Computed values

## Si–N bond-breaking reaction between HF$_{2}$⁻ and a cluster mimicking silicon nitride (Si(NH$_{2}$)$_{2}$(OH)-NHSiH$_{3}$) under aqueous conditions, 1 M etchant, 3 more waters treated explicitly, associative channel
DLPNO-CCSD(T)/CBS//B3LYP-D4 plus ωB97M-V/SMD solvation results
remark: this method missed its lab check; probably overstates the barrier, as another protonated group would leave first; ωB97M-V's Si-N barriers are far below those from measured etch rates
maximum Gibbs energy rise from the reactants or any minimum to a later transition state at 25 °C: 87.6 kJ/mol
log10 k (Eyring, per bond, k in s⁻¹, 25 °C, 1 M etchant): -2.6

## chromium–gallium neutral-atom pair in isolation, lowest-lying electronic state obtained
scalar-relativistic r²SCAN results
HOMO energy at 0.6 Å: -3.91 eV
HOMO energy at 0.7 Å: -3.86 eV
HOMO energy at 0.8 Å: -3.82 eV
HOMO energy at 0.9 Å: -3.84 eV
HOMO energy at 1 Å: -4.14 eV
HOMO energy at 1.1 Å: -3.39 eV

## H-precovered 4H-SiC(000-1) surface with bilayer steps, bare only where the reaction needs open sites, reaction SiH3* + H* → SiH2* + H2(g) (elimination from an adsorbed fragment; the group's H leaves with the other site's H) at an atom of a step's edge and the lower terrace's nearest (Si-SiH3 and C-H), slab model with a 2.62 nm² lateral cell
r²SCAN+rVV10 results
q$_{B}$(reacting C, TS): -2.56 e
q$_{B}$(reacting Si, TS): 1.94 e

## clean Co(0001), reaction [C6H17N2Si]* + Hf(NMe2)4 → NMe2* + [C6H17N2Si]Hf(NMe2)3* (Hf(NMe2)4 = tetrakis(dimethylamido)hafnium) at a full inhibitor layer of bis(dimethylamino)dimethylsilane (bound by SiMe2(NMe2)2 → SiC6H17N2* + ½ H2; 0.7 per nm²), 1.47 nm² of surface per supercell
optB88-vdW//r²SCAN+rVV10 results
remark: not checked against measurements; from a constrained structure, not a true saddle
energy of the transition state with respect to the separated reactants: 0.80 eV
E$_{a}$ from the adsorbed state: 2.71 eV

## CoCp2 adsorbed on bare Rh(111), molecular adsorption, coverage 1.01 nm⁻²
r²SCAN+rVV10 results
remark: this method missed its lab check; the clean slab may have lower forms
E$_{ads}$ (negative for stable adsorption): -2.06 eV

## alpha-quartz SiO$_{2}$, substitutional Au impurity at the Si site (Au$_{\mathrm{Si}}$), charge +1, spin 1, about C1 symmetry, nucleus: O with 1 Si at 1.67 Å and 1 Au at 1.89 Å, 1.89 Å from the atom with the most spin, mean of 2 alike
PBEsol on HSE06 geometries results
¹⁷O isotropic hyperfine coupling constant: -4.05 MHz
¹⁷O dipolar hyperfine coupling T (A∥ = a$_{iso}$ + 2T): -23.2 MHz
C$_{Q}$(¹⁷O): -7.18 MHz
site spin magnetisation (Voronoi-cell integration): 0.299 electrons

## Ir/Ir(111), single adatom at an A-type step with alternating Ir and Ag edge atoms
r²SCAN+rVV10 results
remark: this method missed its lab check on metal adatoms; the added element's arrangement is assumed; one such structure, met by chance
E$_{ads}$ relative to the isolated atom, incorporated or surface-restructured configuration: -8.017 eV

## GaAs in F-43m, Bi on As's site at the antiphase boundary on (110), after sliding sideways from the ideal structure, charge 0, relative to its site in the bulk
PBEsol on rescaled r²SCAN geometries (VASP) results
remark: not checked against measurements; the reference site may not be converged
E$_{site}$ at d = 1.1 Å from the fault center (neighbors: 1 As, 3 Ga): -0.237 eV
E$_{site}$ at d = 3.0 Å from the fault center (next to 4 Ga): 0.047 eV

## diamond-cubic Ge in Fd-3m, interstitial H next to interstitial O, at the measured lattice, charge +1, C2 symmetry, local vibrational mode: the highest of 5, mainly a stretch of O-H
r²SCAN results
harm. freq.: 3498 cm-1
vibrational wavenumber in the harmonic approximation using a cell with 64 sites and a single k point: 3483 cm-1
harmonic LVM frequency ω after D-for-H substitution at the defect: 2547 cm-1
¹⁸O-labelled mode wavenumber in the harmonic approximation (label replacing the ¹⁶O of the defect): 3487 cm-1

## the reaction Mo(NH)F3* → Mo(NH)F2* + F* on Mo/N-terminated β-Mo2N(001)
harmonic transition-state theory on rev-vdW-DF2 results
remark: this method missed its lab check on barriers
decadic logarithm of the forward rate coefficient in s⁻¹ at 200 °C: 2.6
decadic logarithm of the forward rate coefficient in s⁻¹ at 300 °C: 4.6
decadic logarithm of the forward rate coefficient in s⁻¹ at 400 °C: 5.9
common logarithm of the rate constant of the back reaction in s⁻¹ per site, at 300 °C and unit coverages: 7.5

## In-Ga-Zn oxide (amorphous, 3:1:1 metal atomic ratio), O atom (of those within 4 Å) whose 1s level changes most at an O vacancy (charge +2)
r²SCAN with a full core hole results
remark: such values missed their lab check; a learned potential made the glass; some sites aren't minima in HSE06; some sites include a lasting rearrangement of the glass
change in centroid energy of an atom's O K-edge absorption on introducing the defect, average of 16 sites: -0.04 eV
O K-edge absorption centroid shift relative to the same atom without the defect, minimum over 16 sites: -0.30 eV
change in centroid energy of an atom's O K-edge absorption on introducing the defect, highest of 16 sites: 0.21 eV
1σ scatter of the O K-edge XAS center-of-gravity shift over 16 sites: 0.16 eV
shift in the centre of gravity of the O K-edge absorption with respect to the same atom in the absence of the defect, mean across the 3 sites with 2 In and 1 Ga bonded neighbours: -0.05 eV
shift of the centroid of the O K-edge absorption (relative to the same atom without the defect, mean over the 3 sites where it's bonded to 3 In): -0.17 eV

## amorphous In-Zn oxide (In:Zn = 2:1), In atom (bonded to 5 O; 3.84 Å from the defect) at interstitial H (charge -1; as H on metal; nearest metals In at 1.9 Å, In at 2.1 Å, In at 3.6 Å, In at 3.7 Å and In at 3.8 Å)
HSE06 on r²SCAN geometries results
remark: such values missed their lab check, which had only other elements; a learned potential made the glass; usually not the lowest form at this charge
nuclear quadrupole interaction constant C_Q(¹¹⁵In): 261 MHz

## aqueous [GeF3]⁻, trigonal pyramidal, singlet
ωB97M-V/SMD//B3LYP-D4 with no outer waters results
E(HOMO): -9.183 eV
E$_{LUMO}$ (possibly a diffuse state): 1.457 eV
implicit solvation energy: -241.1 kJ/mol
dipole moment in the center-of-mass frame: 4.05 D

## Si(100)-(2×1), with one H on each dimer atom, reaction Si-H* + ZrCl4 → Si-Cl* + ZrHCl3 (ligand's swap with surface hydrogen), 1.18 nm² cell
HSE06-D3(BJ)//r²SCAN+rVV10 results
remark: not checked against measurements
energy change on reactant adsorption (adsorbed minus separated): -0.68 eV
final-state energy with the by-product desorbed, referenced to the isolated reactants: 1.13 eV
pre-desorption reaction energy E$_{rxn}$ (vs. separated reactants): 0.18 eV
volatile by-product desorption energy: 0.95 eV

## porous organosilica glass (SiCOH) with Me/Si = 2/3 (simulation cell: Si$_{27}$C$_{18}$O$_{45}$H$_{54}$), reaction Si-O + HBr → Si-Br + H-O of one molecule with one Si-O bond, typical-bond average, N = 3
r²SCAN+rVV10 results
remark: barely checked against measurements; the glass is a bond-switching model; probably about 0.2 eV too low, to judge by coupled cluster on molecules
transition-state energy relative to the gas-phase molecule and pristine glass: 1.18 eV
transition-state energy above the molecule's lowest state beside the bond: 1.53 eV

## RhSi in P2$_{1}$3, No. 198, Rh excess of 0.2 at.%
r²SCAN + dilute-defect thermodynamics results
remark: this method missed its lab check on diffusion in compounds; a lower path may exist
total effective activation energy Q for diffusion by the Si antisite/vacancy defect pair at 300 °C, sum of formation and migration terms: 10.91 eV
Q$_{eff}$ for diffusion via divacancies at 300 °C, E$_{f}$ + E$_{m}$: 3.42 eV

## aqueous cleavage of the Si-Si bond of SiH(OSiH3)2-SiH3 (a cluster model of silicon's native oxide) by F⁻, 1 M etchant, 3 more waters treated explicitly, associative channel
DLPNO-CCSD(T)/CBS//B3LYP-D4 plus ωB97M-V/SMD solvation results
remark: this method missed its lab check
ΔG(separated reactants → reactant complex) at 25 °C: 39.4 kJ/mol
G(TS1) − G(separated reactants) for Si–F formation at 25 °C: 50.1 kJ/mol
ΔG(INT1, adduct) at 25 °C relative to separated reactants: 30.4 kJ/mol
relative free energy of the bond-cleaved second intermediate bearing a new group on its center (25 °C, sum of isolated reactants set to zero): 45.8 kJ/mol
Gibbs energy of the third activated complex (Si-O bond forming) minus the summed Gibbs energies of the individual reactants at 25 °C: 63.1 kJ/mol
Gibbs energy at 25 °C of the third reaction intermediate (bond broken, new group bonded to the center) minus that of the separated reactants: 61.3 kJ/mol

## dissociative (e,2e) reaction of gas-phase BH(AsH$_{3}$) leading to neutral B(AsH$_{3}$) and the H⁺ ion
CCSD(T)//ωB97X-D3(BJ) results
remark: not checked against measurements; a ground state's spin is unsure; a species has a lower, rearranged form; the neutral has a lower form
thermodynamic threshold energy at 0 K: 17.10 eV

## α-Ga2O3 in R-3c, interstitial Mo
r²SCAN results
QTAIM charge of the Mo atom with the defect in the +2 charge state: 1.50 e

## SiH$_{4}$ adsorbed on the Mo(110) surface precovered with 10.7 × 10^14 F atoms/cm², slab area 1.12 × 10⁻¹⁴ cm² per cell
rev-vdW-DF2 results
remark: the layer rearranges into a higher form than its reference, and a lower one may exist; an adsorbed state may be short-lived; it may split as it lands; the layer has a lower arrangement that the search missed
q$_{Bader}$(ads): -0.34 e
adsorption-induced work function change: 0.01 eV
wavenumber of the stiffest harmonic adsorbate mode: 2151 cm-1

## MeSH adsorbed on bare W(110), molecular adsorption, coverage 0.88 nm⁻²
r²SCAN+rVV10 results
remark: at best metastable, as a reacted form is lower in r2SCAN+rVV10
minimum S-W distance between adsorbate S and surface W: 2.43 Å
maximum adsorption-induced S–H bond length change: 0.020 Å
maximum adsorption-induced S–C bond length change: 0.010 Å
maximum adsorption-induced C–H bond length change: 0.003 Å

## free-standing Hf$_{0.5}$Zr$_{0.5}$O$_{2}$ slab (parent phase: polar orthorhombic Pca21, orientation: (011), cation layers: 12), polarization along the c axis, alternating Hf/Zr layers, per 37 Å² surface cell: 3 adsorbed H$_{2}$O per side, 1 H⁺ moved from the positive to the negative side
r²SCAN+rVV10 results
remark: not checked against measurements
(d_7,8 − d$_{bulk}$)/d$_{bulk}$ for cation planes numbered from the +P face: -0.2 %
(d_8,9 − d$_{bulk}$)/d$_{bulk}$ for cation planes numbered from the +P face: 0.2 %
(d_9,10 − d$_{bulk}$)/d$_{bulk}$ for cation planes numbered from the +P face: -0.1 %
(d_10,11 − d$_{bulk}$)/d$_{bulk}$ for cation planes numbered from the +P face: 1.1 %
(d_11,12 − d$_{bulk}$)/d$_{bulk}$ for cation planes numbered from the +P face: -4.0 %

## SiH$_{2}$I$_{2}$* → SiH$_{2}$I* + I* on O-precovered, Si-terminated tetragonal MoSi$_{2}$(112) (12.1 O/nm²), slab area 1.24 × 10⁻¹⁴ cm² per cell
rev-vdW-DF2 results
remark: not checked against measurements; the surface itself rearranges; the layer has a lower arrangement that the search missed; may include a further rebuilding of the surface
energy of reaction with all species adsorbed separately: -0.23 eV

## B in place of one Si atom in the top plane of the Si-terminated CoSi2(111) surface
r²SCAN+rVV10 on rescaled rev-vdW-DF2 geometries results
remark: the same calculation in rev-vdW-DF2 missed its lab check on pure metals; the thin clean slab is slightly more stable with its upper planes slid; reference state: a whole plane shifted sideways, so it may depend on the slab's size
E$_{seg}$ (vs. equivalent site 6.1 Å deep, negative when this site is preferred): -0.31 eV

## fluorinated bixbyite In$_{2}$O$_{3}$(111), F areal density 3.4 × 10¹⁴ cm⁻², reaction In* + 3 F* + 3 SiBr4(g) → In vacancy + InBr3(g) + 3 SiFBr3(g) at a top In atom (originally bonded to 3 O and 3 F), periodic surface cell, 1.78 nm² in area
ωB97M-V//r²SCAN+rVV10 results
remark: r2SCAN+rVV10 missed its lab check on which materials etch
overall ΔE per removed atom: 2.52 eV

## unfunctionalized Cu$_{2}$O(111), ordered monolayer of the carboxylic acid C19H38O2 (R-COOH → RCOO* + H*, R = octadecyl, H* on a surface anion), 3.23 molecules/nm², 1 per cell
r²SCAN+rVV10 on rev-vdW-DF2 geometries results
remark: this kind of calculation missed its lab check; such changes were mostly too negative; a non-stoichiometric surface may be more stable; protons moved, so the layer isn't quite the equation's product; includes a rearrangement of the surface
Φ$_{coated}$ − Φ$_{uncoated}$ (step in E$_{vac}$ at zero band bending): -1.43 eV

## TS for the homogeneous vapor-phase exchange of ligands that converts SiH(CH$_{3}$)$_{3}$ and SiH$_{2}$Cl$_{2}$ into SiHCl(CH$_{3}$)$_{2}$ and SiH$_{2}$ClCH$_{3}$, reaction path with spin multiplicity 1
ωB97X-D3(BJ) results
breaking Si–C bond length: 2.18 Å
order of the breaking silicon-carbon bond from Mayer analysis: 0.50
breaking Si–Cl bond length: 2.42 Å
order of the breaking silicon-chlorine bond from Mayer analysis: 0.56
length of the forming Si–Cl bond: 2.61 Å
MBO(Si···Cl) for the bond being formed: 0.40

## NbSi2 in P6222, free-standing 0.65 nm diameter [0001] nanowire, 15 atoms per repeat, as Nb5Si10, 300 K, current along the wire
r²SCAN results
remark: not checked against measurements; partly reconstructed from the ideal cut
Sharvin conductance at a Fermi-level offset of -0.2 eV: 2.85 G₀
Sharvin conductance at a Fermi-level offset of -0.1 eV: 2.87 G₀
Sharvin conductance at a Fermi-level offset of +0.1 eV: 2.80 G₀
Sharvin conductance at a Fermi-level offset of +0.2 eV: 2.46 G₀

## fluorinated monoclinic HfO2(-111), with 18.3 F per nm², reaction Hf* + CH3CN(g) → Hf(CH3CN)* at a top Hf atom (originally bonded to already come out onto the surface, 6.3 Å from its site, and has 6 F), in a rebuilt form of the surface, 1.31 nm² cell
r²SCAN+rVV10 results
remark: not checked against measurements; the surface has many rebuilt forms, and lower ones may exist; the surface is metastable, as it has a lower form
reaction energy for uptake of the ligand: -1.37 eV

## low-density amorphous InGaZnO$_{4}$ (4.75 g/cm³), Ga atom (neighbours O at 1.81, 1.82, 1.85 and 1.91 Å; nearest metal Ga at 3.10 Å), quenched sample no. 6, free of defects
r²SCAN results
remark: not checked against measurements; a learned potential made the glass
initial-state Ga 1s core-level binding energy shift relative to the Ga average in the defect-free film: -0.48 eV

## rutile TiO$_{2}$ with 1 Ti replaced by Si in a supercell of 8 formula units, sp. gr. C2/m, zero applied stress
r²SCAN+rVV10 results
remark: not checked against measurements
⟨Ti–X⟩ bond length: 1.944 Å
shortest Ti–ligand distance: 1.873 Å
Ti effective coordination number: 5.8
maximum atomic displacement of Ti relative to its ideal position: 0.15 Å
⟨Si–X⟩ bond length: 1.807 Å
shortest Si–ligand distance: 1.780 Å

## ferroelectric orthorhombic ZrO$_{2}$, substitutional Y impurity at the Zr site (Y$_{\mathrm{Zr}}$)
HSE results
remark: not checked against measurements
most positive thermodynamically stable charge state: 1 e
lowest charge state that is stable: -1 e